DFT results

LDA predicts that neutral interstitial H in BeO in P6$_{3}$/m (simulation box of 36 atoms) has a net spin moment of the cell of 1 μB and a largest spin moment on one atom of 0.234 μB.
GGA-PBEsol gives a (11$\bar{2}$0) slab of Ba$_{2}$SeTe in R$\bar{3}$m (4.8 Å thick film) an electron affinity of 1.86 eV.
HSE gives a (110) slab of FeCo$_{5}$Ga$_{4}$ in P4/mmm (6.0 Å thick film) a density of states within about 0.2 eV of the Fermi level of 0.197 states/eV per atom, a spin polarisation near the Fermi level of 19.61 % and a largest spin moment on one atom of 3.342 μB.
HSE predicts that a substitutional vanadium impurity (16-fold site) in Nb in P6$_{3}$/mmc (1-in-36 replacement) has a substitution energy of 1.24 eV.
MACE-MPA-0 (machine-learned potential) gives Cr$_{2}$Co in I4/mmm an elastic constant C44 of 75.97 GPa, a Poisson's ratio (Hill average) of 0.372, a longitudinal speed of sound in a polycrystal of 5.544 km/s, a transverse speed of sound in a polycrystal of 2.503 km/s and an elastic Debye temperature of 377.4 K.
HSE predicts that Zn substituting for Sn in Pd6AlSn2 in P-62m (16.7% Zn) has a density of states within about 0.4 eV of the Fermi level of 0.306 states/eV per atom.
GAM gives Fe$_{2}$Al in I4$_{1}$/amd (remark: doubtful: it includes the strain energy of another functional's geometry) a formation energy of -0.12 eV/atom.
r²SCAN predicts that Ca$_{3}$PBr$_{2}$Cl in P4/mmm has a bulk modulus of 41 GPa.
r2SCAN+D3(BJ) gives a sheet of 1T-TiS$_{2}$ in P$\bar{3}$m1 (2-layer slab) a cleavage energy of 0.44 J/m2.
r²SCAN gives the (010) surface of Zr2CoGe2 in C2/m (5.9 Å film) a mean distance to the nearest neighbour of 2.486 Å, a distance between the film's outermost nuclei of 4.396 Å and a shortest distance between two atoms of 2.230 Å.
DD-RSH-CAM gives neutral interstitial P in In$_{5}$AlP$_{6}$ in C2 (simulation box of 36 atoms) a computed widest gap near the Fermi level of 0.869 eV, a computed gap between filled and empty levels of 0.869 eV, a net spin moment of the cell of 1 μB and a largest spin moment on one atom of 0.258 μB.
GGA-PBEsol gives a neutral Co-on-Si antisite (next to 5 Co, 2 Fe and 6 Si) in FeCo3Si4 in R3 (32-atom cell) a density of states within about 0.4 eV of the Fermi level of 0.710 states/eV per atom, a spin polarisation near the Fermi level of -22.04 %, a net spin moment of the cell of 7.071 μB and a largest spin moment on one atom of 1.688 μB.